DFT results

Pb substituting for Si in Sc3SiC [Pm-3m] (1 in 8) was studied in r2SCAN meta-GGA, where its electronic DOS in a window of about ±0.4 eV centered on the Fermi energy equals 0.416 states/eV per atom.
Within LDA (VWN), a substitutional Fe impurity at the Co site (Fe_{Co}) (site 1 of 4) in V₂MnCo₉ [P4/mmm] (dopant: Fe, 11.1%) (remark: doubtful: the run may have ended in a false, metastable or unconverged electronic or spin state) is found to have a net μ_spin per cell of 0.000 Bohr magnetons and a max. atomic spin moment m_s of 0.000 Bohr magnetons.
RbMnVCl₆ [P312] was studied in GGA-PBEsol, where its shear sound speed (polycrystalline) equals 1.770 km s⁻¹ and its Debye temperature from elastic constants equals 194.3 K.
A substitutional Cd impurity at the Ag site (Cd_{Ag}) (site 3 of 4) in Ag₂F₅ [P1̄] (1/8 substitution) was studied in DFT-LDA, where its electronic DOS in a window of about ±0.4 eV centered on the Fermi energy equals 0.281 states/eV per atom.
Within DFT-LDA, SbAt3 [R-3] is found to have a hole effective mass (harmonic mean over directions) of 0.536 m0.
Within HSE06 hybrid DFT, a neutral Sn vacancy (site 4 of 4) in Au3Cu5Sn8 [P-3m1] (48-atom cell) is found to have an electronic DOS in a window of about ±0.4 eV centered on the Fermi energy of 0.298 states/eV per atom.
Within SCAN0, ordered Sn₀.₂₅Ge₀.₅Si₀.₂₅O₂ [P2/m] is found to have a computed largest eigenvalue gap in the neighborhood of the Fermi level of 4.973 eV and a computed occupied-unoccupied gap of 4.973 eV.
A neutral P-site vacancy (V_{P}) (site 1 of 2) in In₆NP₂As₃ [P1] (24-atom cell, chemical potentials of the pure elements) was studied in r2SCAN meta-GGA, where its formation energy E_f equals 1.98 eV.
Within HSE06 hybrid DFT, a substitutional Sb impurity at the P site (Sb_{P}) (site 6 of 7) in ordered In₀.₆₂₅Al₀.₃₇₅P₀.₈₇₅As₀.₁₂₅ [R3m] (1/28 substitution) is found to have a computed largest eigenvalue gap in the neighborhood of the Fermi level of 1.301 eV and a computed occupied-unoccupied gap of 1.301 eV.
Y substituting for Ta in 1T-TaS2 [P-3m1] (1 in 9) was studied in rVV10, where its electronic DOS in a window of about ±0.4 eV centered on the Fermi energy equals 0.473 states/eV per atom.
ordered Hf₀.₅Zr₀.₅Se₀.₂₅S₀.₇₅Te [Cm] was studied in r²SCAN+D3(BJ), where its enthalpy of formation equals -1.36 eV atom⁻¹.
Ge substituting for P in LiNiPO4 [Cmcm] (1 in 6) was studied in r2SCAN meta-GGA (remark: doubtful: two programs disagree under PBEsol), where its computed occupied-unoccupied gap equals 0.000 eV.